First-principles data

Formula; System; Functional; Remark; Result
the reaction CHC* → C2* + H* on Ru(10-15) precovered with 8.9 O per nm²; 1.35 nm² cell; RPBE//rev-vdW-DF2; "the layer rearranges into a higher form than its reference, and a lower one may exist; the search may have missed a lower arrangement of the layer"; "barrier height from the adsorbed reactant to the transition state 0.93 eV; reverse Ea relative to isolated adsorbed products 0.24 eV; TS energy shift, covered minus clean surface, gas-referenced 1.11 eV"
H-transfer step from adsorbed CH2CH2CO to the Ir(100) surface, CH2CH2CO* → CHCH2CO* + H*; -; optB88-vdW//rev-vdW-DF2; the same calculation in rev-vdW-DF2 missed its lab check; barrier height from the adsorbed reactant to the transition state 0.43 eV
the reaction Rh(CH2CHCHCH2)(Cp)* → Rh(CH2CHCHCH2)* + (Cp)* on Rh(211) precovered with 1.7 (Cp) per nm²; 1.78 nm² cell; r²SCAN+rVV10//rev-vdW-DF2; "the same calculation in rev-vdW-DF2 missed its lab check on clean surfaces' barriers; the layer rearranges into a higher form than its reference, and a lower one may exist; the search may have missed a lower arrangement of the layer; the slab's lower magnetic state isn't used"; "barrier height from the adsorbed reactant to the transition state 0.20 eV; transition-state energy relative to the gas-phase reactant -3.13 eV"